## monoclinic InGaZnO<sub>4</sub> [No. 10], Os<sub>Ga</sub> defect, Ga and Zn ordered in rows, charge +2, spin 1/2, about Cs symmetry, nucleus: Os with 5 O at 1.82 to 2.06 Å, part of the defect and with the most spin
DFT-HSE06 results
spin density integrated over the atom's Voronoi cell: 0.679 electrons
s-projected spin magnetization within the atom's PAW sphere: 0.036 electrons
p-projected spin magnetization within the atom's PAW sphere: 0.004 electrons
atomic d spin population ρ<sub>d</sub> (PAW sphere): 0.686 electrons
f-orbital spin population in the atom's PAW sphere: -0.005 electrons

## H-terminated Si(100)-(2×1), one H per dimer atom, etch step (*Ge)(*Si)(*SiH)SiF + HF(g) → (*Si)(*SiH)SiF2 + *GeH (HF breaking the Si-Ge back bond; Ge in place of one of the site's Si neighbours), lateral cell area of 1.18 nm²
transition-state theory on rev-vdW-DF2//r2SCAN+rVV10 results
remark: r2SCAN+rVV10 missed its lab check on barriers
log10 of the rate in s⁻¹ at which a free site reacts over the barrier with the gas at 1 Torr, 25 °C: -14.5
log10 of the rate in s⁻¹ at which a free site reacts over the barrier with the gas at 1 Torr, 250 °C: -7.0
log10 of the rate in s⁻¹ at which a free site reacts over the barrier with the gas at 1 Torr, 600 °C: -2.9
log10 of the rate constant (s⁻¹) from the adsorbed state at 25 °C: -10.0
log10 of the rate constant (s⁻¹) from the adsorbed state at 250 °C: -0.5
log10 of the rate constant (s⁻¹) from the adsorbed state at 600 °C: 4.6

## hexagonal Al<sub>3</sub>Ir [No. 194]
RPBE results
remark: not checked against measurements; the lattice has imaginary phonons at 295 K in one or more functionals
Fermi surface area (both spin channels included): 12.4 Å⁻²
⟨v<sub>F</sub>⟩: 6.42 ×10⁵ m/s
density of states at the Fermi level: 0.253 states/(eV atom)

## amorphous SiO2 with 4.1 OH per nm², tetrakis(dimethylamido)hafnium adsorbed on a full inhibitor layer of HCOOH (bound by HCOOH + OH* → CHO2* + H2O; 4.1 per nm²), less one molecule per cell,, 1.45 nm² cell, gas at 10 Pa
transition-state theory on r2SCAN+rVV10 results
remark: not checked against measurements; one patch of a glass that a learned potential made; the slab has a lower form; with estimated vibrations
log10(equilibrium coverage) of the molecularly adsorbed species at 250 °C, as a fraction of sites and with reactions neglected: -8.6

## C diffusion from a deeper to a shallower site at Ni/Si-terminated NiSi(111), axes b < a < c, 1.3 C atoms/nm², from its most stable site up to 2.15 Å deep to that on the surface
r2SCAN+rVV10 + harmonic transition-state theory on rescaled rev-vdW-DF2 geometries and vibrations results
remark: not checked against measurements; a host atom moved far off its site; the saddle leads to a state with a displaced host atom
log10 of the rate coefficient in 1/s at 200 °C: 4.6
log10 of the rate coefficient in 1/s at 300 °C: 6.1
log10 of the rate coefficient in 1/s at 400 °C: 7.1

## cubic Ir [No. 225], unsupported 0.68-nm-thick nanosheet with (110) faces, made, 5 atomic layers thick, top surface covered by an ordered nitrogen overlayer at 9.5 atoms nm⁻², T = 300 K, current ∥ [1-10], from atomic-sphere projections
DFT-r2SCAN results
remark: the adsorbed layer is unstable against desorbing as molecules
relative contribution of adsorbed nitrogen to the ballistic conductance: 1.9 %
relative contribution of atomic layer 1 from the top to the ballistic conductance: 17.6 %
relative contribution of atomic layer 2 from the top to the ballistic conductance: 19.2 %
relative contribution of atomic layer 3 from the top to the ballistic conductance: 14.8 %
relative contribution of atomic layer 4 from the top to the ballistic conductance: 22.3 %
relative contribution of atomic layer 5 from the top to the ballistic conductance: 24.3 %

## aqueous cleavage of the Si-B bond of Si(OH)3-BH3⁻ (a cluster model of boron-doped silicon) by water, extra explicit H2O: 3, medium: pure water, mechanism: direct with no adduct, not the lowest path found
ωB97M-V/C-PCM//B3LYP-D4 results
remark: this method missed its lab check
ΔG‡(25 °C, largest rise from reactants or any earlier minimum): 142.7 kJ mol⁻¹

## orthorhombic ZrSi<sub>2</sub> [No. 63], randomly distributed O interstitials, 2.9 defects per 100 lattice sites, static lattice, directionally averaged
LDA + Kubo-Greenwood on PBEsol geometries results
remark: not checked against measurements; over 15% unsure, as the sampled cells differ; the extrapolation to zero broadening is over 20% unsure
residual resistivity ρ<sub>0</sub>: 70.0 μΩ-cm
residual resistivity per unit defect concentration: 24 μΩ cm per % of sites